First-principles data

At the HSE06 ΔSCF on r²SCAN+rVV10 geometries level, a surface Zn atom (bonded to 3 O, and to O of the adsorbate; 1.3 Å below the adsorbate-free surface's top heavy atom) beside the adsorbed product of the step O-ZnEt* + H2O2 → O-Zn(OEt)* + H2O (earlier: ZnEt2 binds at O-H and loses Et as C2H6) on hydroxylated w-ZnO(0001) with a bridging OH coverage of 5.6 nm⁻² (adsorbed at a surface density of 0.92 × 10¹⁴ per cm²) (remark: its lab check passed, but had no case like this; the slab has an unscreened polarization field; the slab's own field lowers the top's lines by roughly 0.2 eV against the substrate's; the product may have lower forms) shows a Zn 2p3/2 CLS relative to the substrate component of 0.26 eV.